When N_O in amorphous In-Ga-Zn-O (In:Ga:Zn = 2:3:1) (parent site O, CN = 4: Ga 1.98 Å, In 2.14 Å, In 2.20 Å, In 2.28 Å, Fermi level: CBM, references: ½N2, ½O2) is calculated with HISS (remark: a learned potential made the glass; not checked against measurements, and a related check on crystals missed; one site in one model), the defect formation energy, q = +1 is 5.81 eV and the defect formation energy, q = -1 is 3.41 eV.

We ran r2SCAN with HSE06 band edges on C on Ti's site in tetragonal PbTiO3 in P4mm (remark: such peaks were too low in GaN) and found that its luminescence band maximum for radiative capture of an electron by the defect with charge +2 is 1.62 eV.

We ran r2SCAN on a random wurtzite Ga0.75Sc0.25N alloy and found that its mean q_Bader(Ga) is 1.65 e, its mean q_Bader(Sc) is 1.90 e and its mean q_Bader(N) is -1.71 e.

We ran ωB97M-V//ωB97X-D3(BJ) on gaseous TiCl2(OEt) (name: dichloro(ethoxo)titanium) and found that its Ti 3d AO contribution to the excess-electron MO (optimized anion) is 85 %, its Cl 3p AO contribution to the excess-electron MO (optimized anion) is 9 %, its fraction of the relaxed anion's excess-electron orbital outside the occupied free-atom shells is 6 % and its r.m.s. radius of the attached electron's orbital in the geometry-optimised anion is 1.2 angstrom.